According to rev-vdW-DF2, 2L Ga2Se3 (α-In2Se3 type, fourfold sides inward, AcBbA BcCaB) (sites lettered from the bottom, anions in capitals) (remark: not checked against measurements; sensitive to the choice of valence shells) has an interlayer separation measured between the facing planes of atoms of 3.212 Å.
According to LDA, a bilayer of α-In2Se3 (fourfold side down) in AbBcA BaAcB stacking (sites lettered from the bottom, anions in capitals) (remark: not checked against measurements; rough, as the gap is nearly or fully closed; a layer's own planes slip at some shifts, so it may keep its form only by symmetry) has an interlayer separation measured between the facing planes of atoms of 2.850 Å, a potential step ΔV (upper minus lower vacuum) of -2061.2 mV, an interlayer shear frequency ωS in the rigid-layer model of 13.3 1/cm and a rigid-layer breathing mode frequency of 23.2 1/cm.
According to r²SCAN+rVV10, an AbA BcB-stacked MoSe2 bilayer at 0° twist (under a vertical pressure of 1 GPa, sites lettered from the bottom, anions in capitals) (remark: not checked against measurements) has an interlayer separation measured between the facing planes of atoms of 3.127 Å, a potential step ΔV (upper minus lower vacuum) of -62.3 mV, an interlayer shear frequency ωS in the rigid-layer model of 19.4 1/cm, a rigid-layer breathing mode frequency of 34.2 1/cm, a valence-band splitting Δv(K) between the two highest bands of 68 meV and an atom-averaged electrostatic potential of the upper layer minus that of the lower layer of -59.7 mV.
According to optB86b-vdW, antiparallel bilayer SnSe2 with AbC AcB stacking (at +4% biaxial strain, sites lettered from the bottom, anions in capitals) (remark: not checked against measurements; sensitive to the choice of valence shells) has an interlayer separation measured between the facing planes of atoms of 2.699 Å.
According to LDA, antiparallel bilayer PtS2 with AbC AcB stacking (under a vertical pressure of 1 GPa, sites lettered from the bottom, anions in capitals) (remark: not checked against measurements) has an interlayer separation measured between the facing planes of atoms of 2.532 Å, a potential step ΔV (upper minus lower vacuum) of 155.7 mV, an interlayer shear frequency ωS in the rigid-layer model of 25.5 1/cm, a rigid-layer breathing mode frequency of 40.2 1/cm and an atom-averaged electrostatic potential of the upper layer minus that of the lower layer of 144.6 mV.
According to r²SCAN+rVV10, a bilayer of WSSe (S-W-Se from the bottom) on MoSSe (S-Mo-Se from the bottom) in AbA BaB stacking (sites lettered from the bottom, anions in capitals, strained to a common lattice) (remark: not checked against measurements) has an interlayer separation measured between the facing planes of atoms of 3.200 Å, a potential step ΔV (upper minus lower vacuum) of 1417.1 mV, an interlayer shear frequency ωS in the rigid-layer model of 17.3 1/cm, a rigid-layer breathing mode frequency of 30.7 1/cm and an interlayer electron transfer (bottom to top) of 1.28 ×10¹² cm⁻².
According to rev-vdW-DF2, a two-layer vdW heterostructure stacked AbA BaB with MoSe2 beneath H-WSTe (Te-W-S from the bottom) (sites lettered from the bottom, anions in capitals, strained to a common lattice) (remark: not checked against measurements; sensitive to the choice of valence shells) has an interlayer separation measured between the facing planes of atoms of 3.299 Å.
At the optB86b-vdW level, a parallel bilayer of PtS2 on H-MoTe2 in AbA BcA stacking (sites lettered from the bottom, anions in capitals, strained to a common lattice) (remark: not checked against measurements; sensitive to the choice of valence shells) shows an interlayer separation measured between the facing planes of atoms of 3.014 Å.
According to LDA, a bilayer of MoSSe (S-Mo-Se from the bottom) on MoSe2 in AbA BaB stacking (sites lettered from the bottom, anions in capitals, strained to a common lattice) (remark: not checked against measurements) has an interlayer separation measured between the facing planes of atoms of 2.975 Å, a potential step ΔV (upper minus lower vacuum) of 590.9 mV, an interlayer shear frequency ωS in the rigid-layer model of 20.9 1/cm and a rigid-layer breathing mode frequency of 34.5 1/cm.
According to r²SCAN+rVV10, an anti-aligned ZrSe2-on-GaSe bilayer in the AbbA BaC registry (sites lettered from the bottom, anions in capitals, strained to a common lattice) (remark: not checked against measurements) has an interlayer separation measured between the facing planes of atoms of 3.274 Å, a potential step ΔV (upper minus lower vacuum) of -32.1 mV, an interlayer shear frequency ωS in the rigid-layer model of 11.3 1/cm, a rigid-layer breathing mode frequency of 27.6 1/cm and an interlayer electron transfer (bottom to top) of 0.83 ×10¹² cm⁻².
At the LDA level, a bilayer van der Waals heterostructure of SnSe2 on HfSe2 in the antiparallel AbC AcB configuration (sites lettered from the bottom, anions in capitals, strained to a common lattice) (remark: not checked against measurements) shows an interlayer separation measured between the facing planes of atoms of 2.875 Å, a potential step ΔV (upper minus lower vacuum) of 59.6 mV, an interlayer shear frequency ωS in the rigid-layer model of 15.6 1/cm and a rigid-layer breathing mode frequency of 30.3 1/cm.
At the LDA level, a parallel bilayer of H-MoTe2 in AbA BcB stacking (under a vertical pressure of 2 GPa, sites lettered from the bottom, anions in capitals) (remark: not checked against measurements) shows an interlayer separation measured between the facing planes of atoms of 3.107 Å, a potential step ΔV (upper minus lower vacuum) of -96.7 mV, an interlayer shear frequency ωS in the rigid-layer model of 23.9 1/cm, a rigid-layer breathing mode frequency of 35.3 1/cm, a valence-band splitting Δv(K) between the two highest bands of 123 meV and an atom-averaged electrostatic potential of the upper layer minus that of the lower layer of -89.5 mV.